DFT results

When a free-standing 2D crystal of BiAsSe$_2$Te (two layers, turned 180°, Te over Bi) is calculated with r2SCAN, the calculated band gap is 0.59 eV.
We ran B3LYP on AlInGa2Sb4 (P-4m2) (1 + 1 superlattice) and found that its calculated band gap is 0.00 eV.
We ran LDA on a sheet of ZrS2 (two layers, parallel, S over a deeper S) and found that its calculated band gap is 0.88 eV.
When AlInN2 (Cm) is calculated with PBE0@PBE, the calculated band gap is 2.76 eV. In the lab, Al0.5In0.5N (alloy, wurtzite, P63mc) shows an optical gap of 2.56 eV (film, sputtered on sapphire, degenerate n-type 10^20-10^21 cm-3, Burstein-Moss shifted).
When Cu4TiS4 (I-42m) is calculated with r2SCANh, the calculated band gap is 2.27 eV.
We ran PBEsol on a free-standing 2D crystal of MoSe$_2$ and found that its calculated band gap is 1.52 eV.
We ran PBE on Al3Ga3P2As4 (Pmn21) (2 + 2 superlattice) and found that its calculated band gap is 1.31 eV.
We ran PBE0@PBE on a free-standing 2D crystal of ordered In$_{0.5}$Ga$_{0.5}$Se and found that its calculated band gap is 3.05 eV.
We ran LDA on CuAgPdSn (P2$_1$) (2 + 2 superlattice) and found that its calculated band gap is 0.00 eV.
We ran LDA on CoIrNi$_2$Cu$_4$ (Pm) (1 + 1 superlattice) and found that its calculated band gap is 0.00 eV.
We ran LDA on a free-standing 2D crystal of WTe$_2$ (two layers, turned 180°, Te over a hollow) and found that its calculated band gap is 1.10 eV.
We ran GW (G0W0 from PBEsol) on ScTlSeS (P2/m) (1 + 1 superlattice) and found that its calculated band gap is 1.04 eV.
We ran r2SCAN on Pt2GeSi (Pmn21) and found that its calculated band gap is 0.00 eV.
When a sheet of SnBiSbS4 (two layers, turned 180°, S over a deeper S) is calculated with PBE, the calculated band gap is 0.61 eV.
We ran PBE on Sc$_2$InN$_3$ (P3m1) and found that its calculated band gap is 1.62 eV.
We ran LDA on TaWCN (P3m1) (1 + 1 superlattice) and found that its calculated band gap is 0.00 eV.